Simulation summary

formula, space group, theory, result
ZrHfC2, R3m, r2SCAN, density 7.541 g/cc; average nearest-neighbor distance ⟨dNN⟩ 2.184 Å; lattice parameter along the a axis 3.576 Å; c 35.05 Å; Hf-site bond length averaged over the 4 nearest neighbours 2.182 Å
Ag2CdGeSe3Te, Cm, r2SCAN, density 5.720 g/cc; average nearest-neighbor distance ⟨dNN⟩ 2.514 Å; lattice parameter along the a axis 8.575 Å; unit-cell edge length b 8.418 Å; c 7.448 Å; β (conventional cell) 124.3 deg